At the GGA-PBEsol level, MoPd2Si3 in Pmc21 (remark: without LO-TO splitting) shows a highest Γ-point phonon frequency of 420 cm⁻¹.